Computed values

We ran DFT-r2SCAN on an O atom (neighbours Ga at 1.86 Å (which has 3 O), Ga at 1.88 Å (4 O), In at 2.24 Å (6 O); 3.08 Å from the defect) at an O vacancy (charge +1; the missing O was bonded to 1 Ga and 2 Zn; nearest metals Ga at 1.9 Å, Zn at 2.3 Å, Zn at 2.3 Å, Zn at 3.1 Å and In at 3.7 Å) in InGaZnO4 (amorphous, low density, 5.24 g/cm³) (remark: a learned potential made the glass; this form is never the stable one in HSE06) and found that its spin-up minus spin-down s-electron count in the atomic PAW sphere is 0.009 electrons and its p component of the local spin magnetization in the PAW sphere is 0.042 electrons.

We ran LAK on r2SCAN geometries on an O atom (neighbours Ga at 1.84 Å (which has 3 O), Zn at 1.88 Å (4 O), Zn at 1.88 Å (4 O); 3.22 Å from the defect) at an O vacancy holding one H (charge 0; as H on metal; the missing O was bonded to 3 Ga; nearest metals Ga at 1.7 Å, Ga at 1.9 Å, Ga at 2.1 Å, Zn at 2.6 Å and Zn at 3.4 Å) in amorphous GaZnO_x (Ga/Zn = 1/2) (remark: a learned potential made the glass; it may ionize in a larger cell; this form is never the stable one in HSE06) and found that its spin-up minus spin-down s-electron count in the atomic PAW sphere is 0.006 electrons and its p component of the local spin magnetization in the PAW sphere is 0.058 electrons.